r2SCAN meta-GGA predicts that interstitial O₂ in low-density a-InGaZnO₄ (5.53 g/cm³) (site bordering a void, geometry at charge 0: spin-triplet O₂, both O atoms without metal bonds) (remark: a learned potential made the glass; not checked against measurements, and a related check on crystals missed; one site in one model; includes a lasting rearrangement of the glass) has a (2-/0) defect level below the bottom of the conduction band of 0.54 eV, a (1-/0) defect level below the bottom of the conduction band of 0.85 eV and a (2-/1-) defect level below the bottom of the conduction band of 0.23 eV.
DD-PBE0 gives fluorine substituting for oxygen in amorphous indium gallium oxide with In:Ga = 2:1 (on O site, pre-defect bond distances 1.90 Å to Ga and 2.14/2.20/2.43 Å to In) (remark: a learned potential made the glass; not checked against measurements; one site in one model; includes a lasting rearrangement of the glass) a (1-/1+) defect level below the bottom of the conduction band of -1.44 eV.
HSE06 (relaxed in HSE06) predicts that Cl on O's site in amorphous In-Ga-Zn oxide (In:Ga:Zn = 2:3:1) (at an O site originally bonded to Ga at 1.84 Å, Ga at 1.85 Å, In at 2.16 Å) (remark: a learned potential made the glass; not checked against measurements; one site in one model; the ion has left its site, so it's more like an interstitial near a neutral vacancy) has a (1-/1+) defect level below the bottom of the conduction band of -0.31 eV.
HISS gives the F_O defect in a-In-Ga-Zn-O with a cation ratio of In:Ga:Zn = 2:1:1 (O site, original bond lengths 1.87 Å (Ga), 2.05 Å (In), 2.14 Å (In)) (remark: a learned potential made the glass; not checked against measurements; one site in one model; includes a lasting rearrangement of the glass) a (1-/1+) defect level below the bottom of the conduction band of -0.16 eV.
HISS gives interstitial O in amorphous In-Zn oxide (In:Zn = 1:1) (at a site where it rests at charge 0 as a peroxide ion, with O bonded to Zn at 1.96 Å, In at 2.13 Å, and O bonded to Zn at 1.92 Å, In at 2.35 Å) (remark: a learned potential made the glass; not checked against measurements, and a related check on crystals missed; a single hole may be bound too weakly; one site in one model; a lower form of another sort isn't counted) a (1-/0) defect level below the bottom of the conduction band of 0.81 eV, a (2-/1-) defect level below the bottom of the conduction band of 1.29 eV, a (1-/0) defect level above the top of the valence band of 1.94 eV and a (2-/1-) defect level above the top of the valence band of 1.47 eV.
DD-PBE0 gives nitrogen substituting for oxygen in amorphous indium zinc oxide with In:Zn = 1:3 (at the oxygen position bound to zinc at 1.96, 1.96 and 1.99 Å and to indium at 2.18 Å before defect formation) (remark: a learned potential made the glass; not checked against measurements, and a related check on crystals missed; one site in one model; may include the glass's own relaxation) a (1-/1+) defect level below the bottom of the conduction band of 0.94 eV and a (1-/1+) defect level above the top of the valence band of 1.70 eV.
r2SCAN meta-GGA predicts that oxygen vacancy (V_O) in amorphous indium zinc oxide with In:Zn = 1:5 (N = 150 atoms, sample 2) (remark: a learned potential made the glass; not checked against measurements; the RPA puts such levels lower in energy) has a (+2/0) charge transition level below the conduction band minimum, between the most stable site of each charge state of -0.80 eV.
HSE06 hybrid DFT gives interstitial H in amorphous In-Ga-Zn-O with an In:Ga:Zn atomic ratio of 1:4:1 (N = 174 atoms, sample 6) (remark: a learned potential made the glass; not checked against measurements; the RPA puts such levels lower in energy) a charge transition level ε(+1/-1) below the CBM using the lowest-energy site of each charge state (-1 state restricted to the hydride) of -0.37 eV and a (+1/-1) charge transition level below the conduction band minimum, between the most stable site of each charge state of -0.09 eV.
r2SCAN meta-GGA predicts that nitrogen substituting for oxygen in amorphous indium zinc oxide with In:Zn = 1:2 (at the oxygen position bound to zinc at 1.92, 1.99 and 2.06 Å and to indium at 2.28 Å before defect formation) (remark: a learned potential made the glass; not checked against measurements, and a related check on crystals missed; a single hole may be bound too weakly; one site in one model) has a (0/1+) defect level below the bottom of the conduction band of 0.04 eV, a (1-/0) defect level below the bottom of the conduction band of 0.11 eV, a (0/1+) defect level above the top of the valence band of 0.93 eV and a (1-/0) defect level above the top of the valence band of 0.86 eV.
r2SCAN meta-GGA predicts that self-trapped holes (peroxide, charge state +2) in amorphous In-Zn-O (In:Zn = 5:1) (on atoms within a few Å of an O site at the top of the valence band, originally bonded to Zn at 1.97 Å, Zn at 1.98 Å, In at 2.18 Å, Zn at 2.19 Å, In at 2.61 Å) (remark: a learned potential made the glass; not checked against measurements, and a related check on crystals missed; one site in one model; the holes would rather be in the valence band) has a (0/2+) defect level below the bottom of the conduction band of 0.85 eV and a (0/2+) defect level above the top of the valence band of -0.10 eV.
HSE06 (relaxed in HSE06) predicts that interstitial oxygen in amorphous indium zinc oxide (In:Zn = 2:1) (site giving a peroxo group in the 0 state, bound through one O to two In at 2.11 and 2.23 Å and through the other to Zn at 1.97 Å and In at 2.20 Å) (remark: a learned potential made the glass; not checked against measurements, and a related check on crystals missed; the RPA puts such levels lower in energy; one site in one model) has a (2-/0) defect level below the bottom of the conduction band of 0.38 eV.
r2SCAN meta-GGA predicts that nitrogen substituting for oxygen in amorphous indium gallium oxide with In:Ga = 1:2 (in place of an O atom that had two Ga neighbors at 1.81 and 1.86 Å and one In neighbor at 2.06 Å) (remark: a learned potential made the glass; not checked against measurements, and a related check on crystals missed; the RPA puts such levels lower in energy; one site in one model) has a (1-/1+) defect level below the bottom of the conduction band of 0.73 eV.
r2SCAN meta-GGA predicts that interstitial oxygen in amorphous gallium zinc oxide (Ga:Zn = 1:1) (where the defect of charge 0 is a peroxide species, each O coordinated to Ga and Zn, the first at 1.91 and 2.00 Å, the second at 1.89 and 2.32 Å, respectively) (remark: a learned potential made the glass; not checked against measurements, and a related check on crystals missed; the RPA puts such levels lower in energy; one site in one model) has a (2-/0) defect level below the bottom of the conduction band of 1.25 eV.
HSE06 (relaxed in HSE06) gives F on O's site in amorphous In-Ga-Zn oxide (In:Ga:Zn = 1:3:2) (at an O site originally bonded to Ga at 1.84 Å, Zn at 1.98 Å, Ga at 2.01 Å, Zn at 2.16 Å) (remark: a learned potential made the glass; not checked against measurements; one site in one model) a (1-/1+) defect level below the bottom of the conduction band of -0.48 eV.
r2SCAN meta-GGA predicts that the N_O defect in a-In-Ga-Zn-O with a cation ratio of In:Ga:Zn = 2:1:2 (O site, defect-free cell: d(O–Ga) = 1.94 Å, d(O–Zn) = 1.98, 1.99 Å, d(O–In) = 2.22 Å) (remark: a learned potential made the glass; not checked against measurements, and a related check on crystals missed; a single hole may be bound too weakly; one site in one model; includes a lasting rearrangement of the glass) has a (0/1+) defect level below the bottom of the conduction band of 0.43 eV, a (1-/0) defect level below the bottom of the conduction band of 0.54 eV, a (0/1+) defect level above the top of the valence band of 0.84 eV and a (1-/0) defect level above the top of the valence band of 0.73 eV.
HISS gives the N_O defect in a-In-Ga-Zn-O with a cation ratio of In:Ga:Zn = 4:2:3 (on O site, pre-defect bond distances 2.08 Å to Zn and 2.11/2.18/2.21 Å to In) (remark: a learned potential made the glass; not checked against measurements, and a related check on crystals missed; a single hole may be bound too weakly; one site in one model) a (0/1+) defect level below the bottom of the conduction band of 1.37 eV, a (1-/0) defect level below the bottom of the conduction band of 0.96 eV, a (0/1+) defect level above the top of the valence band of 1.64 eV and a (1-/0) defect level above the top of the valence band of 2.06 eV.
r2SCAN meta-GGA gives interstitial O in amorphous In-Ga oxide (In:Ga = 3:1) (at a site where it rests at charge 0 as a peroxide ion, with O bonded to In at 2.20 Å, In at 2.24 Å, and O bonded to Ga at 1.89 Å, In at 2.14 Å) (remark: a learned potential made the glass; not checked against measurements, and a related check on crystals missed; the RPA puts such levels lower in energy; one site in one model) a (2-/0) defect level below the bottom of the conduction band of 0.42 eV.
r2SCAN meta-GGA gives oxygen vacancy (V_O) in amorphous gallium zinc oxide with Ga:Zn = 2:1 (average over sites) (remark: a learned potential made the glass; not checked against measurements; the RPA puts such levels lower in energy) a (0/2+) defect level below the bottom of the conduction band of 0.22 eV, a +2/0 defect level depth below the conduction band edge (positive = below EC), after any hop to a lower-energy site in each charge state of 0.09 eV and a trap depth of ε(+2/0) below the CBM, no hop between the two charge states of 0.28 eV.
HSE06 hybrid DFT gives O-vacancy defect in a-In-Ga-Zn-O of metal composition In:Ga:Zn = 1:3:6 (atomic) (N = 154 atoms, sample 1) (remark: a learned potential made the glass; not checked against measurements; the RPA puts such levels lower in energy) a (+2/0) charge transition level below the conduction band minimum, between the most stable site of each charge state of 0.15 eV.
HSE06 hybrid DFT gives interstitial O in amorphous In-Ga-Zn-O with an In:Ga:Zn atomic ratio of 4:1:1 (where, in charge state 0, a peroxide bond joins an O lying 2.12 and 2.29 Å from two In atoms to an O lying 2.07 Å from Ga and 2.17 and 2.49 Å from two In atoms) (remark: a learned potential made the glass; not checked against measurements, and a related check on crystals missed; a single hole may be bound too weakly; one site in one model) a (1-/0) defect level below the bottom of the conduction band of 0.53 eV and a (1-/0) defect level above the top of the valence band of 1.70 eV.
HSE06 hybrid DFT gives nitrogen substituting for oxygen in amorphous indium gallium oxide with In:Ga = 1:5 (in place of an O atom that had two Ga neighbors at 1.83 and 1.85 Å and one In neighbor at 2.13 Å) (remark: a learned potential made the glass; not checked against measurements, and a related check on crystals missed; a single hole may be bound too weakly; one site in one model) a (0/1+) defect level below the bottom of the conduction band of 1.74 eV, a (1-/0) defect level below the bottom of the conduction band of 1.05 eV, a (0/1+) defect level above the top of the valence band of 1.52 eV and a (1-/0) defect level above the top of the valence band of 2.21 eV.
HSE06 hybrid DFT predicts that O on B's site beside Cl on N's site in free-standing monolayer h-BN (remark: the same atoms are lower as another defect; the conduction band edge is a weakly bound state; such values missed their lab check) has a (0/1+) defect level below the bottom of the conduction band of 4.29 eV and a (1-/0) defect level below the bottom of the conduction band of 2.36 eV.
HISS predicts that the N_O defect in a-In-Ga-Zn-O with a cation ratio of In:Ga:Zn = 2:2:1 (former O site (originally 3 × In at 2.12/2.19/2.25 Å, 1 × Zn at 2.13 Å)) (remark: a learned potential made the glass; not checked against measurements, and a related check on crystals missed; a single hole may be bound too weakly; one site in one model) has a (0/1+) defect level below the bottom of the conduction band of 1.04 eV, a (1-/0) defect level below the bottom of the conduction band of 1.38 eV, a (0/1+) defect level above the top of the valence band of 2.29 eV and a (1-/0) defect level above the top of the valence band of 1.95 eV.
DD-PBE0 predicts that the N_O defect in a-In-Ga-Zn-O with a cation ratio of In:Ga:Zn = 5:1:6 (average over sites) (remark: a learned potential made the glass; not checked against measurements, and a related check on crystals missed; a single hole may be bound too weakly) has a (0/1+) defect level below the bottom of the conduction band of 0.81 eV, a (1-/0) defect level below the bottom of the conduction band of 0.83 eV, a (0/1+) defect level above the top of the valence band of 2.09 eV and a (1-/0) defect level above the top of the valence band of 2.07 eV.
r2SCAN meta-GGA gives the interstitial O₂ molecule in In₂O₃ (amorphous) (next to a void, where at charge 0 it settles as molecular O₂ in the triplet state, one O lacking metal bonds and the other forming a 2.62 Å bond to In) (remark: a learned potential made the glass; not checked against measurements, and a related check on crystals missed; one site in one model) a (2-/0) defect level below the bottom of the conduction band of 0.08 eV.
HSE06 (relaxed in HSE06) gives interstitial H in amorphous In-Ga-Zn-O with an In:Ga:Zn atomic ratio of 1:1:2 (N = 162 atoms, sample 1) (remark: a learned potential made the glass; not checked against measurements; the RPA puts such levels lower in energy) a charge transition level ε(+1/-1) below the CBM using the lowest-energy site of each charge state (-1 state restricted to the hydride) of -0.79 eV and a (+1/-1) charge transition level below the conduction band minimum, between the most stable site of each charge state of -0.42 eV.
HSE06 hybrid DFT gives an interstitial O2 molecule in amorphous In-Ga-Zn oxide (In:Ga:Zn = 1:2:1) (at a site beside a void where it rests at charge 0 as a triplet O2 molecule, with O bonded to no metal, and O bonded to no metal) (remark: a learned potential made the glass; not checked against measurements, and a related check on crystals missed; one site in one model; includes a lasting rearrangement of the glass) a (2-/0) defect level below the bottom of the conduction band of 0.86 eV and a (2-/1-) defect level below the bottom of the conduction band of 0.96 eV.
DD-PBE0 predicts that molecular O₂ trapped interstitially in an amorphous In/Ga/Zn oxide, In:Ga:Zn = 3:2:1 (next to a void, where at charge 0 it settles as molecular O₂ in the triplet state, one O lacking metal bonds and the other forming a 2.58 Å bond to In) (remark: a learned potential made the glass; not checked against measurements, and a related check on crystals missed; one site in one model) has a (2-/0) defect level below the bottom of the conduction band of 0.84 eV, a (1-/0) defect level below the bottom of the conduction band of 1.01 eV and a (2-/1-) defect level below the bottom of the conduction band of 0.66 eV.